First-principles data

## chalcopyrite BeSiAs2 in I-42d, (110) surface, 3.8 Å film
DFT (r2SCAN) results
E_vac − E_VBM: 5.85 eV

## gallium aluminum phosphide GaAlP2 in P3m1, (11-20) surface, 11.7 Å film
HSE06@PBE results
conduction band minimum below the vacuum level: 3.79 eV